We ran r2SCAN+rVV10 on Sc2Zr3TiNb2C8 (space group C2/m) and found that its volume is 12.0 Å³/atom.